compound; symmetry; case; functional; calculated band gap [eV]
K4SrSe2F2; P4/mmm; uniaxial strain ∥ [001]: +2.4%; PBE0@PBE; 2.88